DFT results

trigonal AlPt₆Ni₂ (P3̄1m, #162) | PBE | formation enthalpy -0.32 eV per atom
crystal of ZnO with lithium doping of 10^18 per cm³, thermally annealed at 800 °C following 1300 °C growth at anion share 1 under hydrogen at 10^0 bar | VASP (PBEsol) (remark: hydrogen from H2 or its compound with the anion, whichever gives it the lower chemical potential) | position of the Fermi level at 300 K 0.173 eV | acceptor ionisation energy 0.234 eV | log10 of the compensating charge density in e/cm³ 12.3 | log10 of the solubility limit in cm⁻³ 21.48 | solute supersaturation Δμ -1.62 eV